Simulation summary

Q: What does a mean-field microkinetic model on r2SCAN+rVV10//rev-vdW-DF2 (worse than guessing on published processes) give for thermal ALD of Mo on Mo(321) from MoF6, then N2H4 (doses: 10 Pa for 2 s then 100 Pa for 10 s, with 5 s purges) (remark: this model missed its lab check; every site acts as a step edge in the model; saturation is unsure, as dense layers rebuild the surface; no growth of Mo, with solid MoF3 favoured; that may be false, as this functional puts deposition too far uphill)?
A: The net areal density of Mo atoms added per cycle at 300 °C is 0.00 atoms/nm².